First-principles data

a-InGaZnO4 at a low density of 5.53 g/cm³, In atom (bonded to 4 O and 1 H; to 5 O without the defect; 2.18 Å from the defect) at an O vacancy holding one H (charge +1; as H on metal; the missing O was bonded to 1 In and 2 Ga; nearest metals Ga at 1.8 Å, Ga at 1.8 Å, In at 2.2 Å, Zn at 3.4 Å and In at 3.4 Å) by DFT (r2SCAN) (remark: not checked against measurements; a learned potential made the glass; without the cell's charged background, about 0.2 eV higher per unit of positive charge; with the core hole its sign may differ) => initial-state ΔBE(In 1s) vs. the In mean in the defect-free film 0.94 eV, In 1s binding energy shift in the initial-state approximation, relative to the same atom without the defect 0.54 eV